{"formula": "the aqueous oxidation of the Si-Si bond of SiH(SiH3)F-SiH3 (a cluster model of silicon) by H2O2", "case": "3 further explicit waters, etchant at 1 mol/L, multistep oxidation", "xc": "r²SCAN-D4/SMD//B3LYP-D4", "remark": "this method missed its lab check; in ωB97M-V/SMD it lies below a neighboring minimum, so is no barrier from that side", "Gibbs free energy difference ΔG at 25 °C of transition state 1 (Si-O formation accompanied by H transfer) with respect to the sum of the isolated reactants [kJ/mol]": 30.5}
{"formula": "aqueous cleavage of the Si-N bond of SiF3-NHSiH3 (a cluster model of silicon nitride) by NH2OH (by its O)", "case": "3 additional explicit H₂O, etchant at 1 mol L⁻¹, associative reaction path", "xc": "LC-ωPBE-D3(BJ)/SMD//B3LYP-D4", "remark": "this method missed its lab check; no saddle was found, so a constrained structure stands in for it", "ΔG‡(TS1) vs. separated reactants (Si–O formation, 25 °C) [kJ/mol]": 25.8}
{"formula": "cleavage of the Ge–O bond by HF in water for the GeF3-OSiH3 cluster model of oxidized SiGe", "case": "3 additional explicit H₂O, etchant at 1 mol L⁻¹, associative reaction path", "xc": "PBE0-D3(BJ)/SMD//B3LYP-D4", "remark": "this method missed its lab check; no saddle was found, so a constrained structure stands in for it; in ωB97M-V/SMD it lies below a neighboring minimum, so is no barrier from that side", "ΔG‡(TS1) vs. separated reactants (Ge–O formation, 25 °C) [kJ/mol]": 33.1}
{"formula": "the aqueous cleavage of the Ge-Ge bond of Ge(GeH3)3-GeH3 (a cluster model of germanium) by water", "case": "3 further explicit waters, in pure water, direct path with no adduct", "xc": "r²SCAN-D4/SMD//B3LYP-D4", "remark": "this method missed its lab check; no saddle was found, so a constrained structure stands in for it", "G_TS1 − ΣG(isolated reactants) at 25 °C (forming Ge–O and breaking Ge–Ge with H transfer) [kJ/mol]": 183.1}
{"formula": "the aqueous cleavage of the Si-H bond of Si(SiH3)(OH)2-H (a cluster model of silicon) by water", "case": "3 further explicit waters, in pure water, associative path", "xc": "ωB97M-V/C-PCM//B3LYP-D4", "remark": "this method missed its lab check; in ωB97M-V/SMD it lies below a neighboring minimum, so is no barrier from that side", "Gibbs free energy of the first transition state (Si-O bond formation and 2 H transfers) relative to the separated reactants at 25 °C [kJ/mol]": 93.6}
{"formula": "the aqueous oxidation of the Si-Ge bond of SiH(GeH3)(OH)-GeH3 (a cluster model of SiGe) by peracetic acid", "case": "3 further explicit waters, etchant at 1 mol/L, multistep oxidation", "xc": "r²SCAN-D4/SMD//B3LYP-D4", "remark": "this method missed its lab check; in ωB97M-V/SMD it lies below a neighboring minimum, so is no barrier from that side", "Gibbs free energy of the first transition state (Si-O bond formation and 2 H transfers) relative to the separated reactants at 25 °C [kJ/mol]": 58.1, "Gibbs free energy change from the isolated reactants to the second transition state (involving 2 H transfers) at 25 °C [kJ/mol]": 51.0}
{"formula": "the aqueous oxidation of the Ge-Si bond of Ge(OH)2F-SiH3 (a cluster model of SiGe) by HO2⁻", "case": "3 further explicit waters, etchant at 1 mol/L, multistep oxidation", "xc": "PBE0-D3(BJ)/SMD//B3LYP-D4", "remark": "this method missed its lab check; no saddle was found, so a constrained structure stands in for it", "ΔG‡(TS1) vs. separated reactants (Ge–O formation, 25 °C) [kJ/mol]": 17.5}
{"formula": "the aqueous cleavage of the Si-O bond of Si(OSiH3)2F-OSiH3 (a cluster model of SiO2) by OH⁻", "case": "3 further explicit waters, etchant at 1 mol/L, associative path", "xc": "ωB97M-V/C-PCM//B3LYP-D4", "remark": "this method missed its lab check; no saddle was found, so a constrained structure stands in for it", "ΔG‡(TS1) vs. separated reactants (Si–O formation, 25 °C) [kJ/mol]": 47.0}
{"formula": "aqueous-phase reaction of H2O with Si(OH)3-SiH3 (Si cluster model) that breaks the Si-Si bond", "case": "in neat water with 2 additional explicit waters, associative route", "xc": "ωB97M-V/SMD//B3LYP-D4", "remark": "this method missed its lab check; in ωB97M-V/SMD it lies below a neighboring minimum, so is no barrier from that side", "Gibbs free energy of the first transition state (Si-O bond formation and 2 H transfers) relative to the separated reactants at 25 °C [kJ/mol]": 95.1, "G(TS2) − G(separated reactants) for H transfer at 25 °C [kJ/mol]": 91.2, "Gibbs free energy change at 25 °C from the separated reactants to transition state 4 (H-transfer step) [kJ/mol]": 85.3}
{"formula": "aqueous SiF3-OSi(OH)3 + F⁻ reaction (Si–O cleavage, SiO2 cluster model)", "case": "3 additional explicit H₂O, etchant at 1 mol L⁻¹, associative reaction path", "xc": "ωB97M-V/C-PCM//B3LYP-D4", "remark": "this method missed its lab check; no saddle was found, so a constrained structure stands in for it; in ωB97M-V/SMD it lies below a neighboring minimum, so is no barrier from that side", "ΔG‡(TS1) vs. separated reactants (Si–F formation, 25 °C) [kJ/mol]": 6.2}
{"formula": "neutral Ge–O bond hydrolysis in GeCl3–OGeH3 (GeO2 cluster model) in water", "case": "in neat water with 3 additional explicit waters, associative route", "xc": "ωB97M-V/C-PCM//B3LYP-D4", "remark": "this method missed its lab check; the vibrations don't confirm a saddle", "ΔG‡(TS1) vs. separated reactants (Ge–O formation, 25 °C) [kJ/mol]": 33.7, "free energy of the Ge–O bond-breaking transition state TS4 relative to the isolated reactants at 25 °C [kJ/mol]": 38.8}
{"formula": "the aqueous cleavage of the Si-O bond of SiF3-OSiH3 (a cluster model of SiO2) by HF2⁻", "case": "3 further explicit waters, etchant at 1 mol/L, associative path", "xc": "ωB97M-V/SMD//B3LYP-D4", "remark": "this method missed its lab check; in ωB97M-V/SMD it lies below a neighboring minimum, so is no barrier from that side", "Gibbs free energy difference ΔG at 25 °C of transition state 1 (Si-F formation accompanied by H transfer) with respect to the sum of the isolated reactants [kJ/mol]": 16.4, "free energy of the H-transfer transition state TS3 relative to the isolated reactants at 25 °C [kJ/mol]": -41.9}